First-principles data

With r²SCAN+rVV10//rev-vdW-DF2, we obtain for cyclo[C(CH2CH3)CH2CH2CHCH]* → EtCpH* + H* on Ir(100) (EtCpH: 1-ethylcyclopentadiene) (remark: the same calculation in rev-vdW-DF2 missed its lab check) an activation energy from the adsorbed reactant of 0.06 eV. Calculations on the elementary step CH3OH* ⟶ CH3O* + H* on a Rh(211) surface precovered with hexafluoroacetylacetonate at 1.7 nm⁻² (1.78 nm² cell, hfac: hexafluoroacetylacetonate) with RPBE//rev-vdW-DF2 (remark: the layer has a lower arrangement that the search missed; the search may have missed a lower arrangement of the layer) yield an activation energy from the adsorbed reactant of 1.03 eV and an activation energy of the reverse reaction from the separately adsorbed products of 1.19 eV. With r²SCAN+rVV10//rev-vdW-DF2, we obtain for the reaction HCOOH* → HCO* + OH* on Ru(10-15) precovered with 2.2 tmm per nm² (1.35 nm² cell, tmm: trimethylenemethane) (remark: the same calculation in rev-vdW-DF2 missed its lab check on clean surfaces' barriers; the layer rearranges into a lower form than its reference; an adsorbed state may be short-lived; the layer has a lower arrangement that the search missed; counts from the reactant's rearranged layer; the search may have missed a lower arrangement of the layer) an activation energy from the adsorbed reactant of 0.63 eV. Calculations on the reaction Mo(PhEt)2* → Mo(PhEt)* + PhEt* on Mo(110) precovered with 4.6 O per nm² (1.75 nm² cell, PhEt: ethylbenzene) with RPBE//rev-vdW-DF2 (remark: the path may rise further; only an estimate, as no saddle converged; the reactant is unbound in this method, so this means little) yield an activation energy from the adsorbed reactant of 0.83 eV.